DFT results

| formula | space group | case | functional | remark | result | measured |
|---|---|---|---|---|---|---|
| orthorhombic MgGeN2 | Pna21 | Ti substituting for Ge, 1 in 8 | LDA | doubtful: it includes the strain energy of another functional's geometry | substitution energy E_sub -2.54 eV | - |
| In₂AlN₃ | Cm, no. 8 | neutral In vacancy (VIn) (site 2 of 4), supercell size: 36 atoms | LDA | - | net spin magnetic moment per cell 2.97 Bohr magnetons; max. atomic spin moment ms 0.727 Bohr magnetons | - |
| CoPt | P3̄m1, no. 164 | - | GGA-PBEsol | - | c12 183.0 GPa; c13 157.6 GPa; c33 399.5 GPa; c44 50.33 GPa; max. atomic spin moment ms 1.890 Bohr magnetons; VRH Poisson's ratio 0.339 | CoPt (CuAuI type, P4/mmm): ordered moment = 1.6 μB (for Co, atomically ordered) |
| Ba₃Mg₃Au₆ZnCd₂ | C2, no. 5 | - | SG4 | doubtful: it includes the strain energy of another functional's geometry | E_form -0.48 eV/atom | - |
| Ga5Al2Sb7 | Cm | Ge substituting for Ga (site 5 of 5), 1 in 15 | HSE | - | calculated largest energy gap near the Fermi level 0.442 eV; calculated occupied-unoccupied gap 0.000 eV | - |
| MnPdAl₂ | P4/mmm, no. 123 | - | r²SCAN | doubtful: it includes the strain energy of another functional's geometry | E_form -0.59 eV/atom | - |
| γ-CaSO₄ | P6₄22, no. 181 | - | SCAN0 | - | calculated largest energy gap near the Fermi level 8.706 eV; calculated occupied-unoccupied gap 8.706 eV | - |
| FePt₂Ga | I4/mmm, no. 139 | - | LDA | - | net magnetic moment μ 0.79 μ_B/atom | - |
| MgHg2Se3 | Cm | - | r²SCAN | - | modulus of rigidity (Hill average) 14.91 GPa; VRH Young's modulus 40.67 GPa; VRH Poisson's ratio 0.364; polycrystalline longitudinal elastic wave velocity vl 3.286 km s⁻¹; shear sound speed (polycrystalline) 1.520 km s⁻¹; Debye temperature ΘD from the average sound velocity 167.1 K | - |
| Pb₃CdSn₂Te₆ | Pm, no. 6 | - | HSE | - | DOS within ~0.4 eV of EF 0.052 states/eV per atom | - |
| LaMn₃Ge₂ | P6₃/mmc, no. 194 | (101̄0) surface, 10.5 Å thick layer | r²SCAN | doubtful: the cell isn't fully relaxed | DOS within ~0.2 eV of EF 0.597 states/eV per atom; near-EF spin polarization -18.60 %; max. atomic spin moment ms 4.360 Bohr magnetons | - |
| Sc₂Pd₂Sn | P4/mbm, no. 127 | Ga-on-Sn substitution (GaSn), site fraction 1/6 | GGA-PBEsol | - | substitution energy E_sub 0.48 eV | - |
| CrN | I4/mmm, no. 139 | Co-on-Cr substitution (CoCr), site fraction 1/16 | r²SCAN | - | cell length a 2.933 Å; unit-cell edge length c 4.127 Å; average distance from the dopant site to its 6 nearest neighbors 2.037 Å; change in cell volume per atom -0.823 % | - |
| Sr₃Au₂Sn | P4/mmm, no. 123 | (101) surface, 10.8 Å thick layer | r²SCAN | - | work function Φ 3.07 eV | - |
| CsSnBi | P6₃mc, no. 186 | (101̄0) surface, 4.0 Å thick layer | PBEsol+D3(BJ) | doubtful: it includes the strain energy of another functional's geometry | specific surface energy 0.46 J/m2 | - |
| La4InGe | P21/m | - | HSE | - | DOS within ~0.4 eV of EF 0.822 states/eV per atom | - |
| TiCoCu2 | P4/mmm | - | r²SCAN | - | ρ 8.034 g cm⁻³; avg. NN distance rNN 2.457 Å; average bond length from Cu to its 12 closest atoms 2.586 Å; average bond length from Co to its 12 closest atoms 2.586 Å | - |
| Ta2GaC MAX phase | P63/mmc | Re substituting for Ta, 1 in 16 | r²SCAN | - | DOS within ~0.4 eV of EF 0.354 states/eV per atom | - |
| ScFe₄Si₂ | P4₂/mnm, no. 136 | neutral Si vacancy (VSi), supercell size: 28 atoms | HSE | - | DOS within ~0.4 eV of EF 0.433 states/eV per atom; near-EF spin polarization -22.84 %; net spin magnetic moment per cell 39.86 Bohr magnetons; max. atomic spin moment ms 2.905 Bohr magnetons | - |
| wolframite-type ScTaO₄ | P2/c, no. 13 | Ag-on-Sc substitution (AgSc), 25% Ag substitution | LDA | - | net spin magnetic moment per cell 1.931 Bohr magnetons; max. atomic spin moment ms 0.705 Bohr magnetons | - |
| Mg₂SeI₂ | - | Te-on-Se substitution (TeSe) in a sheet, site fraction 1/7 | vdW-DF2 | - | ionization energy 6.43 eV | - |
| B2 CoGa | Pm-3m | Na substituting for Ga, 1 in 16 | r²SCAN | - | substitution energy E_sub 2.06 eV | - |
| InNiSn | F4̄3m, no. 216 | Cu-on-Ni substitution (CuNi), site fraction 1/8 | HSE | doubtful: it includes the strain energy of another functional's geometry | substitution energy E_sub 0.69 eV | - |
| Cs₂AlF₅ | P4/mmm, no. 123 | - | SevenNet-l3i5 (machine-learned potential) | - | compression modulus 23 GPa | - |
| CaTiNbIr2 | I-4m2 | neutral Nb vacancy, 25-atom cell, from the pure elements | MACE-MPA-0 (machine-learned potential) | - | defect formation energy 2.41 eV | - |
| La4AuAg2Ga | R-3m | (10-10) surface, 6.1 Å film | SG4 | doubtful: it includes the strain energy of another functional's geometry | specific surface energy 0.96 J/m2 | - |
| AuAgIn₄ | P4/mmm, no. 123 | - | OFR2 | doubtful: it includes the strain energy of another functional's geometry | E_form -0.18 eV/atom | - |
| TiOsRuSi | F4̄3m, no. 216 | - | LDA | - | VRH Poisson's ratio 0.287 | - |
| Co₅Ni | P6̄2m, no. 189 | (101̄0) surface, 14.8 Å thick layer | MEAM (force field) | - | specific surface energy 2.04 J/m2 | - |
| Fe₂CoPd₃ | P4/mmm, no. 123 | (110) surface, 3.7 Å thick layer | HSE | doubtful: it includes the strain energy of another functional's geometry | specific surface energy 1.54 J/m2 | - |
| CaMnSb₂ | P4/nmm, no. 129 | (100) surface, 10.7 Å thick layer | HISS | not the ground state; doubtful | work function Φ 4.26 eV | - |
| TiAlO₃ | Pnma, no. 62 | - | SCAN | - | max. atomic spin moment ms 0.922 Bohr magnetons | - |